Calculated properties

At the HSE06 hybrid DFT level, ZrVAl₂ [P4/mmm] (on the lattice of TiVAl2) shows a density of states within about 0.2 eV of the Fermi level of 0.461 states/eV per atom and a mean Fermi velocity of 4.690 10⁵ m/s.

At the r2SCAN meta-GGA level, InGaN2 [P-4m2] (at 20 GPa) shows a lattice constant a of 3.232 Å, a lattice constant c of 4.659 Å, a density of 7.253 g/cm³, a mean distance to the nearest neighbour of 1.953 Å, a shortest distance from N to its first shell of neighbours of 1.911 Å and a longest distance from N to its first shell of neighbours of 2.080 Å.

According to r2SCAN meta-GGA, calcium silicon nitride (CaSiN₂) [I4̄2d] has an elastic constant C13 of 115.1 GPa, an elastic constant C33 of 146.8 GPa, an elastic constant C44 of 121.5 GPa, a Poisson's ratio (Hill average) of 0.263, a longitudinal speed of sound in a polycrystal of 8.926 km/s and a transverse speed of sound in a polycrystal of 5.065 km/s.

According to DFT (PBEsol), SrMg₂Zr₂O₇ [Imm2] has a volume of 12.6 Å³ per atom.

According to r2SCAN meta-GGA, TiCrRu₅Ir [Amm2] (at 4 GPa) has a volume of 13.5 Å³ per atom.

According to DFT-LDA, Al₄SnSb [P4/mmm] has a density of states within about 0.2 eV of the Fermi level of 0.455 states/eV per atom.

At the PET-OMat-S (machine-learned potential) level, CaLaAuCu [P3m1] shows a bulk modulus of 51 GPa.

According to r2SCAN meta-GGA, HfWCu [P4/nmm] has a density of states within about 0.2 eV of the Fermi level of 0.433 states/eV per atom, a shear modulus (Hill average) of 86.57 GPa, a Young's modulus (Hill average) of 224.6 GPa, an elastic constant C11 of 306.8 GPa, an elastic constant C12 of 132.6 GPa and an elastic constant C13 of 124.5 GPa.

According to DFT (PBEsol), Sc₂O [P6₃mc] has a volume of 15.2 Å³ per atom.

According to HSE06 hybrid DFT, TiGeSi2O8 [Immm] (-0.8% biaxial strain in the (001) plane) has a calculated smallest direct gap of 3.531 eV.

At the MEAM (force field) level, L12 PtNi₃ [Pm3̄m] (remark: without LO-TO splitting) shows a top optical phonon of 277 cm⁻¹.

At the r2SCAN meta-GGA level, BaTl₂S₄ [Cccm] shows a calculated band gap of 1.76 eV.

At the r2SCAN+D3(BJ) level, Li2LaAlTe4 [P2/m] shows a hole mass (harmonic mean over directions) of 0.458 m_e.

According to SevenNet-0 (machine-learned potential), Zr₂NbC [P6̄m2] has a volume of 17.7 Å³ per atom.

At the DFT (PBEsol) level, CsCoS₂ [Immm] shows a bulk modulus of 23 GPa.

At the HSE06 hybrid DFT level, Al₃PSb₂ [I4̄m2] (-1.5% biaxial strain in the (001) plane) shows a calculated smallest direct gap of 1.445 eV.